Calculated properties

crystal & space group & method & hole-band spin splitting [meV] & spin-splitting parameter α of the valence band [eV Å] & spin splitting of the conduction band [meV] & coefficient α of the linear-in-k spin splitting in the conduction band [eV Å] \\
\hline
monoclinic indium telluride In$_2$Te$_3$ & Cc & r2SCAN + SOC & 17 & 0.40 & 0.00 & 0.10 \\